Formula, Symmetry, Theory, Remark, Result
Rb2AgCuBr4Cl2, "I4/mmm, No. 139", r2SCAN+U+rVV10, -, formation energy per atom -1.14 eV per atom
Ta2IrS6, "C2/m, No. 12", r2SCAN+rVV10, -, ε_2 at 3 eV excluding the intraband (Drude) term 11; ε_2 at 5 eV excluding the intraband (Drude) term 8.9
Rb3ScSb2, "Ibam, No. 72", r2SCAN+rVV10, -, electron effective mass m_n* (density of states) 0.74 mₑ; 300 K effective density of conduction-band states N_C 1.6e+19 per cm³; energy distance from the lowest conduction band to the next 0.26 eV; m_h* 0.87 mₑ; effective hole mass for density of states calculations 1.5 mₑ; effective density of states in the valence band at 300 K 4.7e+19 per cm³
Zr2TiNbN, "P4/mmm, No. 123", r2SCAN meta-GGA, -, real part of the dielectric constant at a wavelength of 633 nm -0.90; imaginary dielectric function ε_2(633 nm) 21
Ti2NbO6, "P-31m, No. 162", r2SCAN+U, -, stiffness matrix element C11 406 GPa; stiffness matrix element C12 165 GPa; stiffness matrix element C13 172 GPa; stiffness matrix element C33 338 GPa; stiffness matrix element C44 172 GPa; stiffness matrix element C15 -7.4 GPa
Cr2ZrO8, "Pmn21, No. 31", r2SCAN shifted to the HSE06 gap, -, long-wavelength limit of the optical refractive index n_∞ 2.03; optical dielectric constant 4.11; index of refraction n for 589 nm light 2.13; birefringence in the long-wavelength limit 0.008; optical anisotropy Δn (589 nm) 0.006; Abbe number 13
TaMoC, "C2/m, No. 12", r2SCAN meta-GGA, -, Ta 5d electron count per atom (filled states) 3.8; occupied Ta 5d band center relative to the Fermi level -3.45 eV; Mo 4d electron count per atom (filled states) 5.1; occupied Mo 4d band center relative to the Fermi level -3.21 eV; C 2p electron count per atom (filled states) 3.2; occupied C 2p band center relative to the Fermi level -5.37 eV
Ag2Mn3O8, "C2/m, No. 12", r2SCAN+U, -, stiffness matrix element C44 55.4 GPa; stiffness matrix element C55 47.1 GPa; stiffness matrix element C66 25.2 GPa; stiffness matrix element C15 -6.0 GPa; stiffness matrix element C25 -9.1 GPa; stiffness matrix element C35 -29.3 GPa
MgTi2C, "P63/mmc, No. 194", r2SCAN meta-GGA, -, shear modulus of elasticity 43.8 GPa; E 115 GPa; Poisson ratio 0.31; ρ 3.54 g/cm^3; K 101 GPa; universal elastic anisotropy index 5.4
Cs2RbHg2F7, I4/mmm, r2SCAN meta-GGA, -, mean atomic volume 20.6 Å3/atom
CsNa2Bi, Pmmn, r2SCAN+rVV10, -, formation energy per atom -0.51 eV per atom
ordered Hg0.5Zn0.5S, "Cm, No. 8", r2SCAN meta-GGA, -, energy spacing of the two uppermost valence bands 0.02 eV
NiCr2S4, "C2/m, No. 12", r2SCAN meta-GGA, -, splitting between the top valence band and the next same-spin band 0.10 eV
Mg3Cu5, "P4/mmm, No. 123", r2SCAN meta-GGA, -, D(E_F) 0.29 per eV per atom
Cs2(NO2)(NO3), "Ima2, No. 46", r2SCAN meta-GGA, -, E_above_hull 10 meV per atom; E_coh 3.82 eV per atom; ρ 3.59 g/cm^3
Sc2W2C3, "C2/m, No. 12", r2SCAN meta-GGA, -, principal component of the electric field gradient at the scandium site -3.32 ×10²¹ V/m²; Sc quadrupolar asymmetry parameter η_Q 0.48; absolute value of the nuclear quadrupole coupling constant of scandium 17.7 MHz; highest pure quadrupole resonance frequency of scandium 3.70 MHz; principal component of the electric field gradient at the tungsten site -30.2 ×10²¹ V/m²; W quadrupolar asymmetry parameter η_Q 0.40
Ag3HfCl8, C222, r2SCAN+rVV10, -, principal component of the electric field gradient at the hafnium site 7.75 ×10²¹ V/m²; Hf quadrupolar asymmetry parameter η_Q 0.71; absolute value of the nuclear quadrupole coupling constant of hafnium 632 MHz; highest pure quadrupole resonance frequency of hafnium 128 MHz
GeS, Fddd, r2SCAN + spin-orbit coupling, -, spin splitting of the valence band 0.00 meV; valence-band spin-splitting strength α_v 0.00 eV Å; spin splitting Δ_CB 0.00 meV; k-linear conduction-band spin-splitting coefficient 0.00 eV Å
ScHfZr2As4, "P2/m, No. 10", r2SCAN meta-GGA, -, CIELAB lightness L* 67; CIE 1976 a* coordinate 0.00; yellowness (b*) -2; metric chroma C*_ab 2
LaSc2Pd4Al, "R-3m, No. 166", r2SCAN meta-GGA, -, average Bader charge of La 1.49 e; average Bader charge of Sc 1.57 e; average Bader charge of Pd -1.52 e; average Bader charge of Al 1.44 e
Pb4(BO3)2(SO4), "P21/c, No. 14", r2SCAN meta-GGA, -, principal component of the electric field gradient at the sulfur site -0.98 ×10²¹ V/m²; S quadrupolar asymmetry parameter η_Q 0.87; absolute value of the nuclear quadrupole coupling constant of sulfur 1.64 MHz; highest pure quadrupole resonance frequency of sulfur 0.920 MHz
Zr2Cu2Ga3, Cmcm, r2SCAN meta-GGA, -, "plasma energy 2.84 eV; Fermi velocity v_F (rms) 4.58 ×10⁵ m/s; electrical resistivity times electron MFP 29.8 ×10⁻¹⁶ Ω m²; ω_p,min 2.12 eV; maximum plasma frequency 3.62 eV; ρλ product along the best axis 19.0 ×10⁻¹⁶ Ω m²"
LaNb2Co9, R-3m, r2SCAN meta-GGA, -, D(E_F) 1.25 per eV per atom
Sn6Te3Se2S, C2/m, HSE06 hybrid DFT, -, calculated E_gap with SO coupling 0.08 eV
ErCrO4(OH), "P21/c, No. 14", r2SCAN shifted to the HSE06 gap, 4f levels left out, direct absorption onset at α = 1 μm⁻¹ 4.00 eV; calculated absorption onset relative to the band gap 0.14 eV; direct absorption onset at α = 10 μm⁻¹ 4.10 eV; 589 nm absorption coefficient due to k-conserving transitions 0.00 per μm; maximum theoretical PV efficiency for a 0.5-micrometer-thick absorber (direct absorption only) 0.0 %
Rb2CeF6, "Immm, No. 71", r2SCAN meta-GGA, -, E_above_hull 12 meV per atom; E_coh 4.82 eV per atom; ρ 4.20 g/cm^3
CaY5Se6, "C2/m, No. 12", r2SCAN meta-GGA, -, R(450 nm) 8 %; R(550 nm) 46 %; R(633 nm) 73 %; R(650 nm) 76 %
CaAg2TeSe4, "Imma, No. 74", r2SCAN meta-GGA, -, formation energy per atom -0.56 eV per atom
Na2Ni3F8, "C2/m, No. 12", r2SCAN+U, -, principal component of the electric field gradient at the sodium site -0.49 ×10²¹ V/m²; Na quadrupolar asymmetry parameter η_Q 0.05; absolute value of the nuclear quadrupole coupling constant of sodium 1.24 MHz; highest pure quadrupole resonance frequency of sodium 0.618 MHz
SnOF2, "P21, No. 4", r2SCAN meta-GGA, -, average Bader charge of Sn 2.73 e; average Bader charge of O -1.24 e; average Bader charge of F -0.74 e
CsK2F3, "P-3m1, No. 164", r2SCAN meta-GGA, -, E_above_hull 20 meV per atom; E_coh 3.72 eV per atom; ρ 3.47 g/cm^3
Sc2Cu2P3, "C2/m, No. 12", r2SCAN meta-GGA, -, ε_2 at 0.5 eV excluding the intraband (Drude) term 12; ε_2 at 0.75 eV excluding the intraband (Drude) term 18; ε_2 at 1 eV excluding the intraband (Drude) term 22; ε_2 at 1.25 eV excluding the intraband (Drude) term 19; ε_2 at 1.5 eV excluding the intraband (Drude) term 19; ε_2 at 2 eV excluding the intraband (Drude) term 20